a single Sn adatom on W(100) by r²SCAN+rVV10 (remark: the slab's magnetism may be an artefact) -> shortest adatom–W bond length at the global-minimum site 2.82 Å, Δz from the clean surface's topmost atom, at the most stable binding site 1.59 Å, Bader charge in the ground-state adsorption site -0.37 e, abs(ms) of the adatom from Hirshfeld partitioning, lowest-energy adsorption site 0.00 μ_B